Calculations on orthorhombic Al2Ga2N3P (space group Cmm2, #35) with mBEEF yield a formation energy of -0.74 eV/atom. With r²SCAN, we obtain for orthorhombic SiCN2 (space group Pmn2_1, #31) a formation energy of -0.07 eV/atom. With rev-vdW-DF2, we obtain for triclinic Nb2Cs2TeSSe4 (space group P1, #1) a formation energy of -0.92 eV/atom. Calculations on triclinic AlSnNaF6 (space group P1, #1) with PET-MAD-S 1.6+D3(BJ) (machine-learned potential) (remark: doubtful: it relaxed to a cell whose proportions differ from the given one's by over 8%) yield a formation energy of -3.19 eV/atom. Calculations on tetragonal SnInMg4 (space group P4/mmm, #123) with DFT-LDA (remark: doubtful: it includes the strain energy of another functional's geometry) yield a formation energy of -0.14 eV/atom. Calculations on tetragonal In3B2As5 (space group I-4m2, #119) with GGA-PBEsol yield a formation energy of 0.15 eV/atom. Calculations on trigonal VNbTa4C3 (space group P3m1, #156) with HSE yield a formation energy of -0.71 eV/atom. With PET-OMat-S (machine-learned potential), we obtain for tetragonal GaMoNbSc (space group P4mm, #99) a formation energy of -0.25 eV/atom. With GGA-PBEsol, we obtain for orthorhombic Au4Pd6EuLa (space group Immm, #71) a formation energy of -0.55 eV/atom. Calculations on Sc3NiGa3Si2 (space group P-62m) with WC yield a formation energy of -0.73 eV/atom. With GGA-PBEsol, we obtain for tetragonal Sn2PtSrSi (space group I4mm, #107) a formation energy of -0.66 eV/atom. With r²SCAN, we obtain for rhombohedral AlGeP (space group R3m, #160) a formation energy of -0.43 eV/atom. With DFT-LDA, we obtain for orthorhombic InGaAsSb (space group Pmm2, #25) a formation energy of -0.15 eV/atom. Calculations on trigonal Nb3TaC2P2 (space group P3m1, #156) with BEEF-vdW (remark: doubtful: it includes the strain energy of another functional's geometry) yield a formation energy of -0.80 eV/atom. With DFT-LDA, we obtain for orthorhombic CuMgRbSe2 (space group Cmme, #67) (remark: doubtful: it includes the strain energy of another functional's geometry) a formation energy of -0.85 eV/atom. Calculations on monoclinic ordered HfS1.5Te0.5 (space group Pm, #6) with HSE06+D3(BJ) yield a formation energy of -1.64 eV/atom.